First-principles data

[PBE] HfLa₄O₁₄Ti₃ [R3̄m], -3.6% biaxial strain parallel to (0001): out-of-plane strain ε⊥ for the (0001) orientation = 3.337 %
[PBE] GeMgN₂ [P3m1], -0.5% biaxial strain parallel to (0001): out-of-plane strain ε⊥ for the (0001) orientation = 0.224 %
[r2SCAN] AlC₃Ti₂W₂ [P3m1], +1% biaxial strain parallel to (0001): out-of-plane strain ε⊥ for the (0001) orientation = -0.664 %
[PBE+D3(BJ)] NbS₂Se₂W [P3m1], -1.6% biaxial strain parallel to (0001): out-of-plane strain ε⊥ for the (0001) orientation = 0.449 %
[PBE+D3(BJ)] Bi₃Se₂Te [P3̄m1], +1.5% biaxial strain parallel to (0001): out-of-plane strain ε⊥ for the (0001) orientation = -1.713 %
[PBE+D3(BJ)] S₂Te₂VW [P3m1], +1.5% biaxial strain parallel to (0001): out-of-plane strain ε⊥ for the (0001) orientation = -0.581 %
[PBE] Sn3Ge7 [R3m], +0.75% biaxial strain in the (0001) plane: out-of-plane strain ε⊥ for the (0001) orientation = -0.354 %
[PBE] AlN₂W [P3m1], +1.5% biaxial strain parallel to (0001): out-of-plane strain ε⊥ for the (0001) orientation = -0.839 %